First-principles data

BaIr₂Ni in R3m by PBEsol -> atomic volume 22 A^3/atom
Si₃Ni₂ in I4/mmm by BEEF-vdW -> atomic volume 12 A^3/atom
PbCdSn₂Se₄ in P2/m, -0.8% equibiaxial strain in (001) by HSE06 -> calculated bandgap 0.0 eV
L12 Pt3Sn in Pm-3m, +0.5% biaxial strain in the (111) plane by HSE06 -> DOS within ~0.2 eV of EF 0.232 states/eV per atom, mean carrier speed at the Fermi energy 3.578 10⁵ m/s, E(ε) − E(0) 0.779 meV/atom, avg. in-plane stress (+ = tension) 1.557 GPa
ordered InP₀.₂As₀.₈ in I4̄m2 by r2SCANh -> calculated lowest direct bandgap 0.635 eV
ScZn₂Al in P4/mmm by PET-OMat-S (machine-learned potential) -> atomic volume 17 A^3/atom
AlGa₃Se₄F₄ in P3m1 by LDA -> conduction-band effective mass 0.22 m₀
V₄CrFe in P4/mmm by r2SCAN -> calculated density 7.045 g/cc, ⟨dNN⟩ 2.491 angstrom, lattice constant a 2.888 angstrom, c 8.807 angstrom, average distance from the Fe site to its 8 nearest neighbors 2.489 angstrom